Calculated properties

Calculations on wurtzite ZnO with Cd on 50% of the cation sites (stress-free, one quasi-random Zn24Cd24O48 cell) with r²SCAN+rVV10 (remark: this method missed its lab check; the gap is narrow, which makes responses unsure) yield an optical permittivity perpendicular to c of 5.98 and an optical permittivity along c of 5.79.